Calculations on hexagonal TiCu (space group P-6m2) with EAM (force field) (remark: doubtful: it relaxed to a cell whose proportions differ from the given one's by over 8%; without LO-TO splitting) yield a highest optical phonon frequency at Γ of 282 1/cm.

With DFT-PBE, we obtain for CuSe (space group Fm-3m) a second-order elastic constant C44 of 24.25 GPa, a ν_H of 0.327, a polycrystalline longitudinal sound velocity of 4.411 km/s, a transverse elastic wave velocity in the polycrystal of 2.239 km/s and a Debye temperature from elastic constants of 289.0 K.

With SevenNet-l3i5 (machine-learned potential), we obtain for tetragonal FeIrCdPb (space group P4mm) (remark: without LO-TO splitting) a highest optical phonon frequency at Γ of 176 1/cm.

Calculations on tetragonal NaPdPSe4 (space group I4/mcm) (under biaxial strain of -1.5% in the (100) plane) with DFT-PBEsol yield a length of lattice vector c of 12.80 Å, a mass per unit volume of 4.444 g cm⁻³, a mean nearest-neighbour distance of 2.380 Å, a min. Pd–1NN distance of 2.434 Å, a longest Pd–neighbour distance in the first coordination sphere of 2.434 Å and a (100) out-of-plane strain of 1.506 %.

With DFT-PBE, we obtain for tetragonal LaAgTi2O6 (space group P4/mmm) (under biaxial strain of +2.4% in the (001) plane) a lattice parameter a of 3.985 Å, a length of lattice vector c of 7.755 Å, a mass per unit volume of 5.912 g cm⁻³, a mean nearest-neighbour distance of 2.116 Å, a min. Ag–1NN distance of 2.818 Å and a longest Ag–neighbour distance in the first coordination sphere of 2.898 Å.

With DFT (LDA), we obtain for Sc2InN3 (space group Immm) (-3% uniaxial strain along [010], other dimensions held) (remark: doubtful: it includes the strain energy of another functional's geometry) a strain-induced change in total energy of -11.98 meV/atom.

Calculations on orthorhombic TiSnSi2O8 (space group Immm) (keeping the SnGeSi2O8 lattice) with DFT-PBE yield a calculated E_g (direct) of 1.708 eV.

Calculations on orthorhombic RuCo2Cu (space group Imm2) (-1.5% uniaxial strain parallel to [010]) with SevenNet-0 (machine-learned potential) yield a cell volume per atom of 12.0 A^3/atom.

Calculations on Ti3IrSi4 (space group Pm) with DFT-PBEsol yield a cell volume per atom of 14.1 A^3/atom.

Calculations on Zr5Al2C3 (space group R-3m) with AM05 yield a D(E) averaged from about 0.2 eV below to about 0.2 eV above E_F of 0.308 states/eV per atom.

With PBE+D3(BJ), we obtain for B2NP (space group Cmm2) a calculated E_g (direct) of 0.942 eV.

With DFT-PBE, we obtain for orthorhombic Li4TiO4 (space group Cmcm) (+1% uniaxial strain parallel to [001]) a cell volume per atom of 10.2 A^3/atom.

Calculations on Fe3CoPt8 (space group P2/m) with DFT-PBEsol (remark: not the ground state; doubtful: it includes the strain energy of another functional's geometry) yield a ΔE_f of -0.17 eV per atom.

With DFT-PBE, we obtain for Al2NP (space group P-4m2) a ΔE_f of -0.73 eV per atom.

Calculations on tetragonal Pb2HfTiO6 (space group P4/mmm) with DFT (LDA) (remark: doubtful) yield an average electron effective mass of 0.73 m_0.

Calculations on BaSrTi2O6 (space group Fm-3m) (-0.8% uniaxial strain along [001]) with PET-OMat-S (machine-learned potential) yield a cell volume per atom of 12.7 A^3/atom.